| Compound | Space group | System | Functional | Remark | Result |
|---|---|---|---|---|---|
| β-HgCu2I4 | #121 | -1.2% biaxial strain in the (100) plane | GFN1-xTB (tight binding) | - | harmonic mean of the directional hole effective masses 1.322 mₑ; E_strain 0.913 meV atom⁻¹; mean biaxial stress (tension positive) -0.370 GPa |
| Na2H2OTe | Pm | - | LDA | - | electron effective mass 0.30 mₑ |
| intermetallic MgLa6Ga | #123 | - | r2SCAN | - | mean density of states in a window of roughly ±0.2 eV centred on E_F 1.257 states/eV per atom |
| GaAl2Sb3 (gallium aluminum antimonide) | #156 | - | PBEsol | - | lowest zone-center optical phonon frequency (negative if imaginary) 42.25 cm⁻¹ |
| Ge2BiSbTe5 | #8 | -0.8% biaxial strain in the (001) plane | PBEsol | - | E_strain 1.351 meV atom⁻¹; mean biaxial stress (tension positive) -0.840 GPa |
| Ba3TiO5 (barium titanium oxide) | #140 | +1% biaxial strain in the (110) plane | B3LYP | - | computed electronic band gap 4.43 eV |
| Heusler SnCuRh2 | #225 | - | PBEsol | - | lowest zone-center optical phonon frequency (negative if imaginary) 164.9 cm⁻¹ |
| In3Ga4P7 (indium gallium phosphide) | #160 | - | GFN1-xTB (tight binding) | - | volume 23.8 Å^3/atom |
| InGa2SbBi2 | #156 | +1.5% biaxial strain in the (0001) plane | r²SCAN+D3(BJ) | - | computed electronic band gap 0.00 eV |
| Hg2ZnTe3 (mercury zinc telluride) | #5 | -1% biaxial strain in the (001) plane | PBE | doubtful | lattice parameter b 4.867 Å |
| bct Sn | #139 | -2.4% biaxial strain in the (110) plane | r2SCAN | - | mean density of states in a window of roughly ±0.2 eV centred on E_F 0.510 states/eV per atom; Fermi velocity averaged over the Fermi surface 15.96 10⁵ m/s; mean biaxial stress (tension positive) -1.070 GPa |
| MgZrO3 (magnesium zirconium oxide) | #8 | -2.4% biaxial strain in the (001) plane | r2SCAN | - | longest Zr–neighbour distance in the first coordination sphere 2.274 Å; out-of-plane strain normal to (001) 2.146 % |